DFT results

With r2SCAN+rVV10, we obtain for the Pt(111)/w-AlN(0001)/Pt(111) capacitor in short circuit (8 cation planes thick, fcc Pt strained to fit the film, abrupt single-domain model, with 2/3 N added for each outermost cation at its top interface, polarized toward the top interface, at the interface that the polarization points away from) (remark: not checked against measurements; an electrode reconstructed) an interfacial separation (outermost film cations to first electrode plane) of 2.63 angstrom, an electrode rumpling (first atomic layer) of 0.34 angstrom, a net Bader charge on the half of the electrode adjacent to the interface of 1.22 e/nm², a Bader atomic charge averaged over the film's outermost N atoms of -1.95 e and a largest outward offset of the film's N from its terminal cation layer of 0.52 angstrom.
With HISS, we obtain for an O vacancy near the interface of amorphous La2O3 on amorphous SiO2 (5.8 Å into the amorphous SiO2 from interface 2, at a site bonded to 2 Si, Fermi level at the VBM of amorphous La2O3, against O2 molecules) (remark: one site in one model; not checked against measurements) a formation energy (q = +1) of 4.41 eV and a formation energy (q = 0) of 6.27 eV.
Calculations on a silicon dangling bond back-bonded to three silicon atoms near the interface of HfO2 with Si(001) (0.6 Å into the Si from interface 1, the upper (001) face of Si against HfO2, total charge 0, reaction: Si-F + H2O → Si-OH + HF) with r2SCAN (remark: one path at one site in one model; the bonds that change differ from those named; an end point may not be fully relaxed; not checked against measurements) yield a forward reaction barrier of 0.92 eV.
Calculations on an O vacancy near the interface of SiO2-on-Si(001) (structure model 3) (5.7 Å into the amorphous SiO2 from interface 1, total charge 0, reaction: Si-Si + NH3 → Si-NH2 + H-Si) with HSE06 + transition-state theory with a kT/h prefactor (remark: one path at one site in one model; an end point may not be fully relaxed; may include a change elsewhere in the stack; not checked against measurements) yield a base-10 logarithm of the zero-point-corrected forward rate in s⁻¹ at 125 °C of 1.0, a base-10 logarithm of the zero-point-corrected forward rate in s⁻¹ at 400 °C of 6.1, a log10 of the ZPE-corrected reverse rate constant in s⁻¹ at 125 °C of -15.8 and a log10 of the ZPE-corrected reverse rate constant in s⁻¹ at 400 °C of -3.9.